At the r2SCAN+rVV10 level, the reaction W-O + HBr → W-Br + H-O of one molecule with one W-O bond in amorphous WO3 (at one 1.69 Å bond picked as typical, with the attacked W bonded to 5 O, and the leaving O to 1 W, at the transition state) (remark: a learned potential made the glass; its cells are open ones, with large voids; the attacked bond doesn't fully break) shows a partial charge of the attacked tungsten from Bader analysis of 3.02 e, a net Bader charge on the departing O of -1.05 e, a q_Bader(Br of the molecule) of -0.58 e and an AIM charge on the hydrogen atom being transferred of 0.60 e.